With r2SCAN, we obtain for NaLiH2Se2 in No. 1 a static permittivity of 4.9.

With DD-RSH-CAM, we obtain for HgAlSBr in No. 156 a calculated band gap of 2.45 eV.

With LDA, we obtain for Ni3Sn4 in No. 12 a calculated band gap of 0.00 eV. Experimentally, it has a band gap of 0 eV (metallic, no gap).

With vdW-DF2, we obtain for HfCu4Zn in No. 216 a volume of 15.0 Å³ per atom.